Calculated properties

AM05 gives L12 TaRh3 a density of states within about 0.4 eV of the Fermi level of 0.611 states/eV per atom.
PBEsol predicts that ordered Zn0.5Cd0.5As2 (F222, orthorhombic) (1:1 superlattice) has a bulk modulus of 50 GPa.
r2SCAN+SOC predicts that BaAuP (I-4m2, tetragonal) has a computed band gap of 0.0 eV.
HSE06+D3(BJ) gives an isolated sheet of Co2AsTe2 a computed band gap of 0.0 eV.